Sn3S2Se4 (space group Cm) by MACE-MPA-0+D3(BJ) (machine-learned potential) => energy of formation -0.45 eV/atom
rhombohedral ordered In1.5Al0.5O3 (space group #146) by GW (G0W0 from PBE) => calculated band gap 3.49 eV
tetragonal AlCu3 (space group #123), neutral V_Al, Al-rich environment, 32 atoms per supercell by GGA-PBE => defect formation energy 1.75 eV
tetragonal ordered Si0.5Ge2.5N4 (space group #82) by revTPSS (remark: doubtful) => hole mass (harmonic mean over directions) 1.486 m_e
Mg8LaPr3 (space group P-4m2) by GGA-PBE => density 3.748 g/cm³, mean distance to the nearest neighbour 3.260 Å, lattice constant a 6.194 Å, lattice constant c 8.733 Å, mean distance from Pr to its 16 nearest neighbours 3.666 Å, mean distance from La to its 16 nearest neighbours 3.675 Å
Zn2SSe (space group R3m), neutral Zn interstitial, 28-atom cell by GGA-PBE => largest shift of a host atom 0.161 Å
WC-type NbN(11-20) surface (space group #187), 5.9 Å slab by r²SCAN => work function 4.09 eV; vs observed: NbN (phase not stated): work function = 3.92 eV
monoclinic Mg3Pb2SnSe6(010) surface (space group #12), 6.2 Å slab by r²SCAN => ionization energy 3.99 eV
tetragonal InNi2La2(100) surface (space group #127), 11.3 Å slab by PET-OMat-S (machine-learned potential) => surface energy 0.95 J/m2
orthorhombic Si3CGe2 (space group #44), Ga_Si (next to 2 C), +1.6% biaxial strain in the (001) plane (indexed on the ordered cell), 6.67% Ga doping by GGA-PBE (remark: doubtful: the cell isn't fully relaxed) => density of states within about 0.4 eV of the Fermi level 0.085 states/eV per atom
monoclinic ordered W0.8Mo0.2S2 (space group #8), two-dimensional structure, number of layers: 1 by MACE-MPA-0+D3(BJ) (machine-learned potential) => energy of formation -0.87 eV/atom
trigonal ordered Mo0.5W0.5S0.5Se1.5 (space group #156), neutral V_W, 24-atom host supercell, chemical potentials taken from the elemental phases by r2SCAN+rVV10 (remark: doubtful: it includes the strain energy of another functional's geometry) => defect formation energy 4.96 eV